Simulation summary

trigonal ordered Mg₀.₅Zn₀.₅O in P3m1, -3% uniaxial deformation along [11-20] | GGA-PBEsol | electron band mass: 0.25 m_e